{"compound": "NbPd2", "space_group": "Fmmm", "method": "MS-B86bl", "density of states within about 0.4 eV of the Fermi energy [states/eV per atom]": 0.589}
{"compound": "Zr2FeAl3", "space_group": "R-3m", "system": "Sc substitutional on Zr, 1-in-8 replacement", "method": "HSE06", "remark": "doubtful: the run may have ended in a false, metastable or unconverged electronic or spin state", "density of states within about 0.4 eV of the Fermi energy [states/eV per atom]": 0.434, "spin polarisation of the electronic states near the Fermi level [%]": 23.17, "cell spin magnetic moment [μ_B]": 7.964, "largest atomic spin magnetic moment [μ_B]": 3.006}
{"compound": "gamma-pentaniobium trisilicide", "system": "Ge substitutional on Si, 1-in-12 replacement", "method": "LDA", "remark": "doubtful: the cells may differ in a second way, such as a distortion that only some of them made, so their differences needn't come from the stated change", "density of states within about 0.4 eV of the Fermi energy [states/eV per atom]": 0.656}
{"compound": "Cu3AsS4", "space_group": "I-42m", "system": "Sn substituting for As, 1 in 4", "method": "r2SCAN", "density of states within about 0.4 eV of the Fermi energy [states/eV per atom]": 0.315}
{"compound": "ZrTiSn2S8", "space_group": "P2/m", "system": "Te substituting for S (next to 2 Sn and 1 Zr), 1 in 16", "method": "LDA", "density of states within about 0.4 eV of the Fermi energy [states/eV per atom]": 0.258}
{"compound": "Sc7P3", "space_group": "P6_3mc", "system": "neutral missing Sc atom (site 1 of 3), simulation box of 40 atoms", "method": "r²SCAN+rVV10", "density of states within about 0.4 eV of the Fermi energy [states/eV per atom]": 0.869}
{"compound": "TiMoAlC", "space_group": "P63mc", "method": "vdW-DF3-opt2", "density of states within about 0.4 eV of the Fermi energy [states/eV per atom]": 0.432}
{"compound": "Mn3Co4Si", "space_group": "I4/mmm", "system": "Ge substituting for Si, 1 in 4", "method": "r²SCAN+rVV10", "density of states within about 0.4 eV of the Fermi energy [states/eV per atom]": 0.557, "spin polarisation of the electronic states near the Fermi level [%]": 68.42, "cell spin magnetic moment [μ_B]": 52, "largest atomic spin magnetic moment [μ_B]": 3.204}